Computed values

Within r²SCAN+rVV10, Pu3PaNa3Te8 [R-3m] is found to have a Pa–Te nearest-neighbor distance of 3.10 Å, a Pu–Te nearest-neighbor distance of 3.13 Å and a Na–Te nearest-neighbor distance of 3.22 Å.